Computed values

Mn8O13F3 in P1, No. 1 by r2SCAN+U => electrons per atom (filled shells, Mn 3d) 4.8, band centre from the Fermi level (filled shells, Mn 3d) -4.52 eV, electrons per atom (filled shells, O 2p) 4.9, band centre from the Fermi level (filled shells, O 2p) -3.74 eV, electrons per atom (filled shells, F 2p) 5.6, band centre from the Fermi level (filled shells, F 2p) -5.84 eV
ScGe2 in Cmcm by r2SCAN meta-GGA => electrons per atom (filled shells, Sc 3d) 2.0, band centre from the Fermi level (filled shells, Sc 3d) -1.93 eV, electrons per atom (filled shells, Ge 4s) 1.4, band centre from the Fermi level (filled shells, Ge 4s) -8.30 eV, electrons per atom (filled shells, Ge 4p) 2.8, band centre from the Fermi level (filled shells, Ge 4p) -3.03 eV
SrBi4Cu3O12 in Im-3 by r2SCAN+U => electrons per atom (filled shells, O 2p) 5.0, band centre from the Fermi level (filled shells, O 2p) -3.66 eV
pyrochlore Y2Hf2O7 by r2SCAN meta-GGA => electrons per atom (filled shells, Y 4d) 1.1, band centre from the valence band top (filled shells, Y 4d) -2.66 eV, electrons per atom (filled shells, Hf 5d) 1.7, band centre from the valence band top (filled shells, Hf 5d) -3.20 eV, electrons per atom (filled shells, O 2p) 5.0, band centre from the valence band top (filled shells, O 2p) -2.08 eV
Ag2HgPdCl6 in P-1, No. 2 by r2SCAN+rVV10 => electrons per atom (filled shells, Cl 3p) 5.5, band centre from the valence band top (filled shells, Cl 3p) -2.72 eV
SrRhZnGa in R3m, No. 160 by r2SCAN meta-GGA => electrons per atom (filled shells, Rh 4d) 8.7, band centre from the Fermi level (filled shells, Rh 4d) -2.24 eV, electrons per atom (filled shells, Zn 3d) 10, band centre from the Fermi level (filled shells, Zn 3d) -7.50 eV, electrons per atom (filled shells, Ga 4s) 1.4, band centre from the Fermi level (filled shells, Ga 4s) -6.84 eV
La3Ni3Ge2 in Cmcm, No. 63 by r2SCAN meta-GGA => electrons per atom (filled shells, La 5d) 2.2, band centre from the Fermi level (filled shells, La 5d) -2.11 eV, electrons per atom (filled shells, La 4f) 0.2, band centre from the Fermi level (filled shells, La 4f) -1.44 eV, electrons per atom (filled shells, Ni 3d) 8.9, band centre from the Fermi level (filled shells, Ni 3d) -1.68 eV
CaV4O6 in P21/m, No. 11 by r2SCAN+U => electrons per atom (filled shells, V 3d) 3.4, band centre from the valence band top (filled shells, V 3d) -2.49 eV, electrons per atom (filled shells, O 2p) 5.1, band centre from the valence band top (filled shells, O 2p) -5.35 eV
YAuPb in F-43m, No. 216 by r2SCAN meta-GGA => electrons per atom (filled shells, Pb 6p) 3.1, band centre from the Fermi level (filled shells, Pb 6p) -2.66 eV
HfNi2Si2 in I4/mmm, No. 139 by r2SCAN meta-GGA => electrons per atom (filled shells, Hf 5d) 3.2, band centre from the Fermi level (filled shells, Hf 5d) -3.02 eV, electrons per atom (filled shells, Ni 3d) 8.9, band centre from the Fermi level (filled shells, Ni 3d) -2.59 eV, electrons per atom (filled shells, Si 3p) 3.1, band centre from the Fermi level (filled shells, Si 3p) -4.42 eV
Bi2Cu2Al2S3Cl8 in P63/m, No. 176 by r2SCAN+rVV10 => electrons per atom (filled shells, Bi 6s) 1.9, band centre from the valence band top (filled shells, Bi 6s) -11.12 eV, electrons per atom (filled shells, Bi 6p) 2.1, electrons per atom (filled shells, Cu 3d) 9.8, band centre from the valence band top (filled shells, Cu 3d) -1.80 eV, electrons per atom (filled shells, Al 3p) 1.5
GeSi7 in P-43m by r2SCAN meta-GGA => electrons per atom (filled shells, Ge 4s) 1.3, band centre from the valence band top (filled shells, Ge 4s) -9.35 eV, electrons per atom (filled shells, Ge 4p) 2.8, band centre from the valence band top (filled shells, Ge 4p) -3.54 eV, electrons per atom (filled shells, Si 3p) 2.8, band centre from the valence band top (filled shells, Si 3p) -3.70 eV
C12H10BiBr3N2 in P-1, No. 2 by r2SCAN+rVV10 => electrons per atom (filled shells, N 2p) 3.6, band centre from the valence band top (filled shells, N 2p) -4.62 eV, electrons per atom (filled shells, H 1s) 0.7, band centre from the valence band top (filled shells, H 1s) -5.93 eV, electrons per atom (filled shells, C 2p) 2.8, band centre from the valence band top (filled shells, C 2p) -5.03 eV
La2ScSn in P4/mmm, No. 123 by r2SCAN meta-GGA => electrons per atom (filled shells, Sn 5s) 1.4, band centre from the Fermi level (filled shells, Sn 5s) -7.24 eV, electrons per atom (filled shells, Sn 5p) 3.0, band centre from the Fermi level (filled shells, Sn 5p) -2.01 eV
K2Zr(PO4)2 in P-3, No. 147 by r2SCAN meta-GGA => electrons per atom (filled shells, O 2p) 5.0, band centre from the valence band top (filled shells, O 2p) -2.33 eV
Sc3PtC in Pm-3m, No. 221 by r2SCAN meta-GGA => electrons per atom (filled shells, Sc 3d) 1.7, band centre from the Fermi level (filled shells, Sc 3d) -2.28 eV, electrons per atom (filled shells, Pt 5d) 9.1, band centre from the Fermi level (filled shells, Pt 5d) -2.98 eV, electrons per atom (filled shells, C 2p) 3.6, band centre from the Fermi level (filled shells, C 2p) -2.53 eV
CuZn2WO6 in P1, No. 1 by r2SCAN+U => electrons per atom (filled shells, Cu 3d) 9.2, band centre from the valence band top (filled shells, Cu 3d) -3.38 eV, electrons per atom (filled shells, Zn 3d) 9.9, band centre from the valence band top (filled shells, Zn 3d) -4.66 eV, electrons per atom (filled shells, W 5d) 3.0, band centre from the valence band top (filled shells, W 5d) -4.73 eV
YVCo2Sb2 in Pmn21, No. 31 by r2SCAN meta-GGA => electrons per atom (filled shells, Y 4d) 2.3, band centre from the valence band top (filled shells, Y 4d) -2.21 eV, electrons per atom (filled shells, V 3d) 3.9, band centre from the valence band top (filled shells, V 3d) -1.69 eV, electrons per atom (filled shells, Co 3d) 8.0, band centre from the valence band top (filled shells, Co 3d) -1.42 eV
Zr6MoIn in R-3 by r2SCAN meta-GGA => electrons per atom (filled shells, In 5p) 2.6, band centre from the Fermi level (filled shells, In 5p) -2.22 eV
KEuMnO3 in Cmcm, No. 63 by r2SCAN+U => electrons per atom (filled shells, K 3p) 6.0, band centre from the valence band top (filled shells, K 3p) -14.18 eV, electrons per atom (filled shells, Eu 5d) 1.2, band centre from the valence band top (filled shells, Eu 5d) -3.54 eV, electrons per atom (filled shells, Eu 4f) 6.4, band centre from the valence band top (filled shells, Eu 4f) -1.01 eV
MnTcO4F in C2/m, No. 12 by r2SCAN+U => electrons per atom (filled shells, Mn 3d) 5.1, band centre from the valence band top (filled shells, Mn 3d) -2.35 eV, electrons per atom (filled shells, Tc 4d) 4.2, band centre from the valence band top (filled shells, Tc 4d) -6.56 eV, electrons per atom (filled shells, O 2p) 4.7, band centre from the valence band top (filled shells, O 2p) -4.29 eV
La2AuGa12 in P4/nbm, No. 125 by r2SCAN meta-GGA => electrons per atom (filled shells, Ga 4s) 1.0, band centre from the Fermi level (filled shells, Ga 4s) -6.79 eV, electrons per atom (filled shells, Ga 4p) 2.0, band centre from the Fermi level (filled shells, Ga 4p) -3.70 eV
EuY2F8 in Cm, No. 8 by r2SCAN meta-GGA => electrons per atom (filled shells, F 2p) 5.6, band centre from the valence band top (filled shells, F 2p) -7.73 eV
Pd2GaAl2 in P-3m1, No. 164 by r2SCAN meta-GGA => electrons per atom (filled shells, Al 3p) 2.1, band centre from the Fermi level (filled shells, Al 3p) -3.66 eV